Calculated properties

Calculations on gaseous SF3 with PBE0-D3(BJ) yield a shortest S-F distance, centre to ligand of 1.569 Å, an upper end of the range of central S to ligand F distances of 1.659 Å, an intrinsic atomic orbital charge on the central S of 1.42 e and a QTAIM atomic charge q(S) at the central atom of 1.95 e.